Computed values

[G0W0@ωB97X-D3(BJ)//ωB97X-D3(BJ)] gaseous Se(NH2)(NEt2), name: amido(diethylamido)selenium: binding energy of occupied level 7 (counted from the highest, with levels of like energy grouped) = 13.1 eV, binding energy of occupied level 8 (counted from the highest, with levels of like energy grouped) = 13.4 eV, binding energy of occupied level 9 (counted from the highest, with levels of like energy grouped) = 14.2 eV, binding energy of occupied level 10 (counted from the highest, with levels of like energy grouped) = 14.9 eV, binding energy of occupied level 11 (counted from the highest, with levels of like energy grouped) = 15.3 eV, binding energy of occupied level 12 (counted from the highest, with levels of like energy grouped) = 16.0 eV
[ωB97M-V/SMD//B3LYP-D4] B-O bond of B(OH)F-OSi(OH)3 (model cluster of borosilicate glass) cleaved in water by HF with added H3PO4, 1 M pre-complexed etchant, +3 explicit H2O, associative route, alternative to the lowest route found (remark: this method missed its lab check; rough, as a constrained structure stands in for a saddle): Gibbs energy barrier at 25 °C (largest rise from the reactants or any minimum reached first) = 47.7 kJ/mol
[r2SCAN-D4/SMD//B3LYP-D4] aq. reaction forming Si(OH)4 plus SiH2(SiH3)2 from H2O plus Si(OH)3(SiH(SiH3)2), undissociated species, c = 1 mol/L, pure H2O as implicit solvent only (remark: checked against only a few measurements): Gibbs energy of reaction at 25 °C = -115.2 kJ/mol
[RPBE + harmonic transition-state theory on rescaled rev-vdW-DF2 geometries and vibrations] P diffusion into the stepped Ru(10-15) surface, 1.0 P atoms/nm², from the most stable surface site to the most stable site 2.15–4.3 Å below the surface (remark: not checked against measurements; a lower route may have been missed): log10 of the rate constant in s⁻¹ (200 °C) = -50.6, log10 of the rate constant in s⁻¹ (300 °C) = -39.7, log10 of the rate constant in s⁻¹ (400 °C) = -32.0
[binary-encounter-Bethe (BEB) theory on Hartree-Fock orbitals with an ωB97M-V threshold] gaseous InMe3(NH3), name: amminetrimethylindium (remark: this method missed its lab check): peak total electron-impact ionization cross section = 17.0 Å²
[r²SCAN] interstitial O in amorphous In-Ga-Zn oxide (In:Ga:Zn = 2:1:2), mean over sites, Fermi level at the conduction band minimum, against ½O2 (remark: a learned potential made the glass; not checked against measurements, and a related check on crystals missed): formation energy (charge -2) = -0.53 eV
[HSE06 ΔSCF on r2SCAN+rVV10 geometries] hydroxylated hexagonal La2O3(0001), with 10.0 OH per nm², C atom (bonded to 3 H and O) of intact adsorbed MeOH, coverage 0.83 per nm² (remark: not checked against measurements; one of several forms of this termination; the surface is metastable, as it has a lower form; a bond of the surface opens; a little less sure, as it converged slowly): core-level C 1s binding-energy shift (relative to C bonded to 3 H and O in gaseous MeOH) = -1.97 eV
[optB86b-vdW on r2SCAN geometries] orthorhombic Mo2C (space group Pbcn), Re impurity, element-rich limits at μ_i = μ_i(pure element) or where a vacancy formation energy reaches zero, other compounds neglected (remark: the same calculation in r2SCAN missed its lab check): equilibrium activation energy of diffusion by Mo vacancies, from its most stable site (Mo-rich) = 5.32 eV, equilibrium activation energy of diffusion by Mo vacancies, from its most stable site (C-rich) = 5.04 eV
[PBEsol on HSE06 geometries] monoclinic HfO2, Si_Hf–S_O, charge -1, spin 1/2, on the O site with 4 Hf at a mean 2.20 Å, about C1 symmetry, nucleus: O with 3 Hf at 2.04 to 2.18 Å, 4.84 Å from the atom with the most spin (remark: this charge is never the stable one): isotropic ¹⁷O hyperfine coupling a = -9.40 MHz, axial ¹⁷O hyperfine coupling b (A∥ = a + 2b) = -2.68 MHz, quadrupole coupling eQVzz/h of ¹⁷O = 0.80 MHz, net spin on the atom (in its Voronoi cell) = 0.029 electrons
[r²SCAN] Ir atom dissolved interstitially in amorphous GeS2, net charge -1, mean of per-cell minimum-energy sites (remark: this method missed its lab check; a learned potential made the glass; the guest binds to a flaw of the glass in some cells): distance from Ir to its nearest atom = 2.31 Å
[PBEsol ΔSCF on r2SCAN+rVV10 geometries] clean (010) face of orthorhombic NiSi (Pnma, shortest axis b), O atom (bonded to C and Al, and to Si of the surface) of intact adsorbed AlMe2(OiPr), adsorbate coverage of 0.44 per nm² (remark: not checked against measurements; the thin slab distorts; the surface is metastable, as it has a lower form; at best metastable, as a reacted form is lower): core-level O 1s binding-energy shift (relative to O bonded to C and Al in gaseous AlMe2(OiPr), after adding the adsorbate-free surface's work function) = 0.48 eV
[RPBE] H diffusion along the Σ9 (114)[1-10] symmetric tilt grain boundary in fcc Ir (remark: the same calculation in r2SCAN missed its lab check): energy of the substitutional H above the most stable state of H there = 0.79 eV, energy of the interstitial H above the most stable state of H there = 0.00 eV
[HSE06 on r2SCAN geometries] amorphous Ga-Zn oxide (Ga:Zn = 1:1), O atom (bonded to 2 Ga and 1 Zn; 2.89 Å from the defect) at interstitial H (charge -1; as a hydroxyl; nearest metals Zn at 2.5 Å, Zn at 2.6 Å, Zn at 3.0 Å, Ga at 3.0 Å and Zn at 3.2 Å) (remark: such values missed their lab check; a learned potential made the glass; metals trap two of the electrons): quadrupole coupling C_Q of ¹⁷O = 4.88 MHz
[RPBE//rev-vdW-DF2] conversion of adsorbed MoO2Cl2 and adsorbed SiI3 into adsorbed MoO2Cl and adsorbed SiClI3 on Si-terminated Mo5Si3(110) (remark: this method puts whole depositions too far uphill): reaction energy (each species adsorbed separately) = -0.74 eV
[LAK on r2SCAN geometries] amorphous InGaZnO4 with a low mass density of 5.53 g cm⁻³, O atom (bonded to 1 In and 2 Ga; 2.84 Å from the defect) at interstitial H (charge +1; as a hydroxyl; nearest metals In at 2.7 Å, In at 2.8 Å, In at 3.0 Å, Ga at 3.2 Å and Ga at 3.3 Å) (remark: such values missed their lab check; a learned potential made the glass; includes a lasting rearrangement of the glass): quadrupole coupling C_Q of ¹⁷O = 4.85 MHz
[HSE] interstitial-type O defect near the boundary of non-crystalline HfO2 on non-crystalline In3GaZn2O8, 1.0 Å into the amorphous HfO2 from interface 1, bonded to 2 Hf + 1 O + 1 Zn at charge +2, bonded to 1 Hf + 1 In + 1 Zn at charge -2, Fermi level at the VBM of amorphous In3GaZn2O8, against O2 molecules (remark: one site in one model; not checked against measurements): formation energy (charge +1) = -0.40 eV, formation energy (charge 0) = 0.71 eV, formation energy (charge -1) = 2.69 eV, formation energy (charge -2) = 3.90 eV
[r2SCAN+rVV10] cubic rocksalt (B1) AlN with zinc and tin substituting 12.5% and 12.5% of the cations, respectively, unstressed, disorder represented by a single Al36Zn6Sn6N48 quasirandom cell (remark: not checked against measurements): lattice constant a = 4.155 Å
[DD-RSH-CAM] tetragonal HfSiO4 (space group I41/amd), point defect Ti_i: distance from the Ti atom to its nearest neighbour, O (charge +4) = 1.71 Å, distance from the Ti atom to its nearest neighbour, O (charge +3) = 1.96 Å, distance from the Ti atom to its nearest neighbour, O (charge +2) = 2.02 Å, distance from the Ti atom to its nearest neighbour, O (charge +1) = 2.03 Å, distance from the Ti atom to its nearest neighbour, O (charge -1) = 1.93 Å, distance from the Ti atom to its nearest neighbour, O (charge -2) = 2.03 Å
[HSE06 on r2SCAN geometries] amorphous In-Zn-O with In:Zn = 1:1, Zn atom (with a share of the trapped electrons; neighbours O at 1.91, 2.00 and 2.09 Å; nearest metal In at 2.51 Å; 3.61 Å from the defect) at interstitial H (charge -1; as a hydroxyl; nearest metals Zn at 2.5 Å, In at 2.6 Å, In at 2.8 Å, Zn at 2.8 Å and In at 3.5 Å) (remark: such values missed their lab check; a learned potential made the glass; it may ionize in a larger cell; metals trap two of the electrons, and in HSE06 such forms are almost never as stable as charge +1; includes a lasting rearrangement of the glass): quadrupole coupling C_Q of ⁶⁷Zn = -22.8 MHz, field-gradient asymmetry η = 0.48
[r2SCAN+rVV10//rev-vdW-DF2] SiHI2 on Ru/Si-terminated RuSi(110) (CsCl type) with 7.2 Cl/nm² precoverage, 0.97 nm² surface supercell (remark: the same calculation in rev-vdW-DF2 missed its lab check on clean surfaces; the layer rearranges into a higher form than its reference, and a lower one may exist): formation energy (against HI(g), SiH4(g) and H2(g)) = -2.10 eV, change in adsorption energy from the clean surface (positive if weaker) = 1.54 eV
[RPBE//r2SCAN+rVV10] otherwise H-covered diamond(110), reaction C2H2(g) → C2H2* (addition to dangling bonds; one C atom bonds to each site) at two top atoms that face each other across a trough (bare C and bare C), 1.07 nm² cell (remark: not checked against measurements): adsorption energy before reaction (negative if bound) = 0.04 eV, reaction energy (from the separated reactants to the product) = -3.72 eV
[HSE06 on r2SCAN geometries] amorphous phase of In-Ga-Zn-O with 2:1:3 cation stoichiometry, O atom (bonded to 2 In and 1 Zn; 2.57 Å from the defect) at an O vacancy with one H 2.2 Å away (charge -1; as H on metal; the missing O was bonded to 1 Ga and 2 Zn; the metals nearest to the vacant site are In at 1.6 Å, In at 1.8 Å, Ga at 2.5 Å, Zn at 2.6 Å and Zn at 3.2 Å) (remark: such values missed their lab check; a learned potential made the glass; the structure isn't a minimum in HSE06; metals trap two of the electrons, and in HSE06 such forms are almost never as stable as charge +1; includes a lasting rearrangement of the glass): quadrupole coupling C_Q of ¹⁷O = 6.03 MHz
[LDA] polar orthorhombic (Pca21) ZrO2 with Nd on 6.25% of the cation sites and compensating vacancies on 1.56% of the O sites, (001) film at -2% biaxial strain, one quasi-random Zr30Nd2O63 cell, single domain, axis 1 the long one and 3 along the polarization as counted from fluorite (remark: not checked against measurements): piezoelectric constant e33 = -1.52 C/m², piezoelectric constant e31 = -0.31 C/m², piezoelectric constant e32 = -2.02 C/m², piezoelectric constant e15 = 0.04 C/m², piezoelectric constant e24 = 0.94 C/m²
[PBEsol ΔSCF on HSE06 geometries] SiO2/4H-SiC (polar faces), C atom (bonded to 3 Si at 1.77 to 1.78 Å; 2.1 Å from the defect's centre; 5.9 Å into the 4H-SiC from the interface at the C face (000-1) of 4H-SiC) at a Si vacancy (charge -3; spin moment 1 μB; 3.8 Å into the 4H-SiC from the interface at the C face (000-1) of 4H-SiC) in a stack (remark: atoms' shifts narrowly missed their lab check; one small model of the interface): initial-state part of the C 1s shift (relative to the same atom without the defect) = -2.64 eV, final-state (screening) part of the C 1s shift (relative to the same atom without the defect) = -0.25 eV
[G0W0@ωB97X-D3(BJ)//ωB97X-D3(BJ)] gaseous AsMe2(NHMe), name: dimethyl(methylamino)arsine (remark: not checked against measurements): binding energy of occupied level 10 (counted from the highest, with levels of like energy grouped) = 21.7 eV, binding energy of occupied level 11 (counted from the highest, with levels of like energy grouped) = 22.1 eV, binding energy of occupied level 12 (counted from the highest, with levels of like energy grouped) = 23.2 eV, binding energy of occupied level 13 (counted from the highest, with levels of like energy grouped) = 27.1 eV
[LDA] perovskite-type SrTiO3 in which calcium replaces 6 of the strontium atoms and hafnium replaces 6 of the titanium atoms in 8 formula units, one SQS supercell relaxed to zero stress, P1 symmetry, a_pc ≤ b_pc ≤ c_pc, monodomain, fixed-strain response at T = 0 K (remark: the same calculation in r2SCAN+rVV10 missed its lab check; the perovskite cell's tilts and polarity may come from its cation order; the cell is polar, so this may be a frozen ferroelectric's response; omits the quantum motion that keeps real SrTiO3 non-polar): mean static permittivity = 39.2, static permittivity along a = 53.3, static permittivity along b = 36.5, static permittivity along c = 27.8
[r2SCAN+rVV10] MFM capacitor at 0 V (ferroelectric: Pca21 Hf0.5Zr0.5O2 (111), both electrodes: Rh (111)), 6 cation planes thick, ordered alloy, fcc Rh strained to fit the film, abrupt single-domain model, polarization counted from cubic fluorite, with 1/2 N added for each outermost cation at its top interface, polarized toward the top interface (remark: not checked against measurements): out-of-plane electric field in the film (negative if it opposes the polarization) = 1.6 MV/cm
[PBEsol on HSE06 geometries] Al2O3 film on (0001)-oriented 4H-SiC, O vacancy (charge 0; 2.9 Å into the amorphous Al2O3 from the interface at the Si face (0001) of 4H-SiC; nearest its centre are Al at 1.6 Å, Al at 1.7 Å and Al at 2.2 Å) in a stack (remark: atoms' shifts narrowly missed their lab check; one small model of the interface): initial-state O 1s binding-energy shift caused by the defect (one atom 2.6 Å from the defect's centre) = -0.01 eV, initial-state O 1s binding-energy shift caused by the defect (mean over 2 atoms 2.7 Å from the defect's centre) = -0.07 eV, initial-state O 1s binding-energy shift caused by the defect (one atom 2.8 Å from the defect's centre) = -0.17 eV, initial-state Al 2p binding-energy shift caused by the defect (one atom 2.9 Å from the defect's centre) = -0.02 eV, initial-state O 1s binding-energy shift caused by the defect (one atom 2.9 Å from the defect's centre) = -0.22 eV, initial-state O 1s binding-energy shift caused by the defect (one atom 3.0 Å from the defect's centre) = 0.16 eV
[r2SCAN-D4/SMD//B3LYP-D4 with 12 explicit outer waters] the aqueous equilibrium [Ru(C3H4N2)2(H2O)4]³⁺ ⇌ [Ru(C3H4N2)2(OH)(H2O)3]²⁺ + H⁺, ligand, in any protonation state: imidazole (remark: the same calculation in ωB97M-V/SMD missed its lab check; the method's mean absolute error on like measurements is 2.6 log units): pKa at 25 °C = -1.5
[HSE] cation-codoped polar orthorhombic ZrO2 containing Mg (6.25% of cation sites) and W (6.25% of cation sites), stress-free, one Zr28Mg2W2O64 SQS, monodomain, 1 = long axis, 3 = polarization direction with fluorite as the nonpolar reference (remark: not checked against measurements): piezoelectric constant e33 = -1.86 C/m², piezoelectric constant e31 = -3.25 C/m², piezoelectric constant e32 = -2.15 C/m², piezoelectric constant e15 = -0.49 C/m², piezoelectric constant e24 = 0.58 C/m²
[r²SCAN] cubic InAs (space group F-43m), (111)[11-2] shear with a fixed superimposed hydrostatic pressure of 8 GPa, other stresses relaxed to their hydrostatic values, stress and strain in excess of the hydrostatic preload: strain normal to the plane (at 21% shear strain) = -0.6 %, strain normal to the plane (at 24.5% shear strain) = -0.9 %, strain normal to the plane (at 26.2% shear strain) = -1.1 %, strain normal to the plane (at 28% shear strain) = -1.3 %, strain normal to the plane (at 31.5% shear strain) = -1.7 %
[HSE06 on r2SCAN geometries] amorphous In-Ga-O with In:Ga = 2:1, O atom (bonded to 1 In and 2 Ga; to 2 In and 2 Ga without the defect; 2.53 Å from the defect) at interstitial H (charge -1; as H on metal; nearest metals In at 1.7 Å, In at 2.7 Å, In at 2.9 Å, In at 3.3 Å and In at 3.4 Å) (remark: such values missed their lab check; a learned potential made the glass; usually not the lowest form at this charge; includes a lasting rearrangement of the glass): quadrupole coupling C_Q of ¹⁷O = 6.59 MHz